{"compound": "tetragonal chalcocite (Cu2S)", "system": "element: Cu", "method": "HSE06", "average binding energy of interstitial Cu [eV]": -0.49, "ΔV/V0 on Cu insertion [%]": 31.8, "calculated Eg (Cu-filled) [eV]": 0.00}